Simulation summary

| compound | space group | system | theory | remark | result |
|---|---|---|---|---|---|
| ordered Mg₀.₅Cd₀.₅BeS₂ | Pc | - | DFT-r2SCAN | - | formation energy -1.2 eV per atom |
| CaTa₂O₄ | Pbcm | (001) slab | DFT-r2SCAN | may be polar | E_surf 1.8 J/m² |
| WRu₇ | P6̄m2 | (0001) slab | DFT-r2SCAN | on the WRu3 side of (0001), O next to W, H to Ru and W | energy barrier for H₂O dissociation from the molecularly adsorbed state (r²SCAN) 0.52 eV; r2SCAN transition-state energy for H₂O dissociation -0.13 eV |
| TiNb₂N₄ | P6₃/mmc | - | DFT-r2SCAN | - | net magnetic moment μ 0.0 μ_B/atom |